DFT results

Compound; Space group; Functional; ΔH_f [eV atom⁻¹]
Ru2RaSb2; I4/mmm, no. 139; r2SCAN+rVV10; -0.46